Computed values

bare Ru(0001) surface versus a methylated amorphous SiO₂ surface used to model SiOCH, with 2.8 Si-CH₃ and 1.4 OH per nm², initial uptake of dicarbonyl(cyclopentadienyl)cobalt after the inhibitor acetylacetone (enol) (100 Pa; a full layer wherever it stays), 10 Pa precursor partial pressure by transition-state theory on optB88-vdW//r²SCAN+rVV10 (no better than guessing on published processes) (remark: r2SCAN+rVV10 missed its lab check on sticking probabilities; first steps on ideal surfaces, not a film's selectivity; one patch of a glass that a learned potential made; the slab may have a lower form; this approach missed its lab check on selectivity; uptake on Ru(0001) may be too high) => log10 of the uptake rate on Ru(0001) over that on SiOCH (150 °C) 8.2, log10 of the uptake rate on Ru(0001) over that on SiOCH (250 °C) 6.1, log10 of the uptake rate on Ru(0001) over that on SiOCH (350 °C) 4.6